Simulation summary

According to r2SCAN meta-GGA, a C dangling bond (backed by three Si, a C adatom over a second-layer C) near the interface of SiO2 on the polar faces of 4H-SiC (0.4 Å into the amorphous SiO2 from interface 1, the Si face, (0001), of 4H-SiC against SiO2) (remark: one site in one model; shallow levels aren't counted) has an equilibrium defect charge at E_F − E_V = 0, referenced to the 4H-SiC valence band of 1 e and a stable defect charge in the n-type limit (E_F = E_CBM) of 4H-SiC of 0.00 e.